When Mg5PdAg2 (Pbam) is calculated with r2SCAN, the single-crystal elastic constant C11 is 125 GPa, the single-crystal elastic constant C12 is 25.9 GPa, the single-crystal elastic constant C13 is 38.0 GPa, the single-crystal elastic constant C22 is 111 GPa, the single-crystal elastic constant C23 is 59.7 GPa and the single-crystal elastic constant C33 is 99.9 GPa.

When trigonal CsLiFe2I8 (P-3, no. 147) is calculated with r2SCAN+U+rVV10, the net magnetization is 0.00 Bohr magnetons per atom.

When C13H22N2O (P-1) is calculated with r2SCAN+rVV10, the average QTAIM charge of C is 0.21 e, the average QTAIM charge of H is 0.04 e, the average QTAIM charge of O is -1.27 e and the average QTAIM charge of N is -1.19 e.

We ran r2SCAN+U on monoclinic MnIn(BF4)F2 (C2, no. 5) and found that its single-crystal elastic constant C11 is 21.8 GPa, its single-crystal elastic constant C12 is 18.7 GPa, its single-crystal elastic constant C13 is 10.3 GPa, its single-crystal elastic constant C22 is 21.9 GPa, its single-crystal elastic constant C23 is 4.2 GPa and its single-crystal elastic constant C33 is 20.7 GPa.

When tetragonal Na5GdMo4O16 (I41/a, no. 88) is calculated with r2SCAN, the principal component of the electric field gradient at the gadolinium site is -4.10 ×10²¹ V/m², the asymmetry parameter of the electric field gradient at Gd is 0.00, the Gd NQCC (absolute value) is 126 MHz, the Gd NQR frequency ν_NQR (highest line) is 63.0 MHz, the principal component of the electric field gradient at the molybdenum site is -6.60 ×10²¹ V/m² and the asymmetry parameter of the electric field gradient at Mo is 0.20.

We ran r2SCAN on monoclinic Na2Ca3Si3O10 (C2/c, no. 15) and found that its first-order pressure coefficient of the electronic gap is 74.4 meV/GPa, its computed ∂Eg/∂(ln V) is -5.64 eV, its computed hydrostatic deformation potential of the lowest direct gap (dE/d ln V) is -5.22 eV and its modulus of hydrostatic compression is 75.8 GPa.

We ran r2SCAN on monoclinic La4IrPd (P21/m, no. 11) and found that its Fermi-level DOS projected onto La 5d orbitals (per eV per La atom) is 1.13, its Fermi-level DOS projected onto La 4f orbitals (per eV per La atom) is 0.11, its Fermi-level DOS projected onto Ir 5d orbitals (per eV per Ir atom) is 0.24 and its Fermi-level DOS projected onto Pd 4d orbitals (per eV per Pd atom) is 0.14.

We ran r2SCAN on rhombohedral Ca3Ag7Ga2 (R-3m, no. 166) and found that its single-crystal elastic constant C11 is 85.7 GPa, its single-crystal elastic constant C12 is 61.0 GPa, its single-crystal elastic constant C13 is 51.2 GPa, its single-crystal elastic constant C33 is 107 GPa, its single-crystal elastic constant C44 is 21.3 GPa and its single-crystal elastic constant C14 is 8.2 GPa.

When Ba5Co4MnO14 (P21) is calculated with r2SCAN+U, the electron occupation of the 5p subshell per barium atom is 5.9, the occupied Ba 5p band center relative to the valence band maximum is -11.15 eV, the electron occupation of the 3d subshell per cobalt atom is 7.0, the occupied Co 3d band center relative to the valence band maximum is -3.81 eV, the electron occupation of the 3d subshell per manganese atom is 4.8 and the occupied Mn 3d band center relative to the valence band maximum is -4.39 eV.

We ran r2SCAN on tetragonal LaNiZnSn2 (P4/nmm, no. 129) and found that its principal component of the electric field gradient at the lanthanum site is 6.14 ×10²¹ V/m², its asymmetry parameter of the electric field gradient at La is 0.00, its La NQCC (absolute value) is 30.6 MHz, its La NQR frequency ν_NQR (highest line) is 6.56 MHz, its principal component of the electric field gradient at the nickel site is -1.32 ×10²¹ V/m² and its asymmetry parameter of the electric field gradient at Ni is 0.00.

When orthorhombic Sc7Te (Cmcm, no. 63) is calculated with r2SCAN, the maximum spin moment within an atomic sphere is 0.23 μB.

When monoclinic LaNi2Sb2 (C2/m, no. 12) is calculated with r2SCAN, the mean atoms-in-molecules (AIM) basin volume for La is 22.8 Å³, the mean atoms-in-molecules (AIM) basin volume for Ni is 14.9 Å³ and the mean atoms-in-molecules (AIM) basin volume for Sb is 25.2 Å³.